Q: What does optB88-vdW//r2SCAN+rVV10 give for the reaction RuCpEt(CO)2 → C9H9O2Ru* + H* (by C-H scission; RuCpEt(CO)2 = dicarbonyl(cyclopentadienyl)(ethyl)ruthenium) at a full inhibitor layer of acetylacetone (enol) (bound by Hacac → C5H7O2* + ½ H2; 2.5 per nm²), less one molecule per cell, on Ru(0001) (clean surface) (in-plane cell area 1.57 nm²) (remark: not checked against measurements)?
A: The transition-state energy relative to the separated reactants is -0.29 eV, the surface reaction barrier starting from the adsorbed state is 0.70 eV, the ΔETS = ETS(with inhibitor) − ETS(without inhibitor), best site on each surface is 1.93 eV and the ΔEr for forming the adsorbed products from the non-interacting reactants is -0.72 eV.